Simulation summary

[PET-OMat-S (machine-learned potential)] monoclinic Hg3S2Se in C2/c, monoclinic, at the lattice parameters of Pb3S2Se (remark: without LO-TO splitting): top optical phonon = 318 cm⁻¹
[MACE-MPA-0 (machine-learned potential)] trigonal Hf2ZrVN4 in P3m1, trigonal: energy of formation = -1.5 eV per atom
[DFT-HSE06] NaLiAu2Pb2Te4 in P2, -3% uniaxial strain along [100], other dimensions held: computed band gap = 1.2 eV
[DFT-r2SCAN] trigonal In3PAsSb in P3m1, trigonal (remark: without LO-TO splitting): top optical phonon = 313 cm⁻¹
[optB86b-vdW] rhombohedral TaZr3Mo3Al in R3, rhombohedral: density of states within about 0.2 eV of the Fermi level = 1.025 states/eV per atom
[optB88-vdW] tetragonal Y2PdAg in P4/mmm, tetragonal: lowest optical phonon at the zone centre (negative if imaginary) = 75.54 cm⁻¹
[DFT-PBEsol] orthorhombic PtSi2 in Pnnm, orthorhombic: density of states within about 0.2 eV of the Fermi level = 0.317 states/eV per atom
[PET-OMat-S+D3(BJ) (machine-learned potential)] trigonal NaLi2YP2 in P-3m1, trigonal: bulk modulus = 57 GPa
[DFT-PBEsol] WC-type ZrSe (remark: without LO-TO splitting): top optical phonon = 240 cm⁻¹
[DFT-HSE06] Ru5Cu in P-62m: bulk modulus = 323 GPa
[DFT-r2SCAN] tetragonal TaP in I4_1md, tetragonal: density = 11.19 g/cm³, mean distance to the nearest neighbour = 2.524 Å, mean distance from P to its 6 nearest neighbours = 2.531 Å [experiment: density 10.9 g/cm³ (NbAs type)]
[r²SCAN+D4] Cd4SSe2Te in P-4m2: volume = 29 Å³ per atom
[DD-r²SCANH] rhombohedral ZnSnF6 in R-3, rhombohedral: computed smallest direct gap = 9.667 eV
[DFT-PBEsol] tetragonal CsNaHgS2 in I-4m2, tetragonal (remark: doubtful): mean electronic relative permittivity = 5.938, long-wavelength refractive index (mean over directions) = 2.437
[MS2] trigonal CsRbCd2As2 in P-3m1, trigonal (remark: doubtful: it includes the strain energy of another functional's geometry): energy of formation = -0.4 eV per atom
[DFT-PBEsol] CuAu-ordered GaAlAs2 in P-4m2, tetragonal: lattice constant a = 4.014 Å, lattice constant c = 5.664 Å, density = 4.486 g/cm³, mean distance to the nearest neighbour = 2.456 Å, shortest distance from As to its first shell of neighbours = 2.456 Å, longest distance from As to its first shell of neighbours = 2.456 Å
[GW (G₀W₀@r²SCAN)] monoclinic Ca2In3GaTe8 in Pm, monoclinic, biaxially strained by +3.6% in the (010) plane, cell otherwise fixed: computed smallest direct gap = 1.991 eV
[PET-MAD-S 1.6 (machine-learned potential)] Na2MgI4 in I4/mmm: volume = 38 Å³ per atom
[DFT-PBEsol] rhombohedral MgTaN2 in R-3m, rhombohedral: energy of formation = -1.2 eV per atom
[DFT-PBEsol] Mn2VO4 in C2/m, on the lattice of Zn2VO4: density of states within about 0.2 eV of the Fermi level = 0.499 states/eV per atom, spin polarisation near the Fermi level = 74.40 %, largest spin moment on one atom = 3.704 μB
[DFT-PBEsol] monoclinic SrLaO4 in Cm, monoclinic: volume = 16 Å³ per atom
[DFT-PBEsol] trigonal In4Ga2P3As3 in P3m1, trigonal: lowest optical phonon at the zone centre (negative if imaginary) = 30.83 cm⁻¹, mean lattice thermal conductivity at 300 K = 14.89 W/(m K), lattice thermal conductivity across the c axis at 300 K = 16.73 W/(m K), mean lattice thermal conductivity at 300 K with a single isotope of each element = 14.98 W/(m K)
[DFT-PBEsol] tetragonal Al4PAs2Sb in P-4m2, tetragonal (remark: doubtful): hole mass (harmonic mean over directions) = 0.251 m_e
[PET-OMAD-S (machine-learned potential)] tetragonal Mg3BN3 in P4/mmm, tetragonal, under an applied pressure of 5 GPa: shear modulus (Hill average) = 66.12 GPa, Young's modulus (Hill average) = 170.1 GPa, elastic constant C11 = 293.5 GPa, elastic constant C12 = 53.31 GPa, elastic constant C13 = 61.81 GPa, elastic constant C33 = 256.7 GPa